First-principles data

1. BaPdSeS [#11]: optPBE-vdW (remark: doubtful: the gap is so narrow that the bands may be inverted) harmonic average of the effective mass of holes over crystal directions 1.591 m0